DFT-r2SCAN predicts that the point defect Sn(Si) in beta-silicon nitride (μ_tot(q = -1) = 1 μB, μ_tot(q = -2) = 0 μB) (remark: one charge is never the lowest (negative U); it has rearranged away from the named sites; such values missed their lab check) has a relaxation energy (charge -1, from the geometry of charge -2) of 1.12 eV and a relaxation energy (charge -2, from the geometry of charge -1) of 2.69 eV.
DFT-r2SCAN gives the As(Si)–H(i) complex in low quartz (silica) (M_tot = 1 μ_B at q = +1, M_tot = 0 μ_B at q = 0, metastable state at q = +1) (remark: it has rearranged away from the named sites; one charge is never the lowest (negative U); from an extrapolated curve; such values missed their lab check) a relaxation energy (charge +1, from the geometry of charge 0) of 0.98 eV and a Huang Rhys factor (charge +1, from the geometry of charge 0) of 19.
DFT-HSE06 gives the point defect Ca(Hf) in monoclinic hafnium oxide (P21/c) (μ_tot(q = -1) = 1 μB, μ_tot(q = -2) = 0 μB) (remark: one charge is never the lowest (negative U); from an extrapolated curve; such values missed their lab check) a relaxation energy (charge -1, from the geometry of charge -2) of 0.96 eV and a Huang Rhys factor (charge -1, from the geometry of charge -2) of 28.
HISS predicts that a vacancy of Si next to a vacancy of Si in 4H-SiC (P63mc) (on the quasi-cubic site of Si and the quasi-cubic site of Si, net spin 3 μB at charge -1 and 4 μB at charge -2) (remark: the same atoms are lower as another defect; the spin is unsure; the pair isn't bound at some charges; such values missed their lab check) has a relaxation energy (charge -1, from the geometry of charge -2) of 0.17 eV.
DFT-HSE06 predicts that the Te(Si)–V(Si) complex in c-silicon (μ_tot(q = -1) = 1 μB, μ_tot(q = -2) = 0 μB) (remark: it has rearranged away from the named sites; such values missed their lab check) has a relaxation energy (charge -1, from the geometry of charge -2) of 0.32 eV and a relaxation energy (charge -2, from the geometry of charge -1) of 0.27 eV.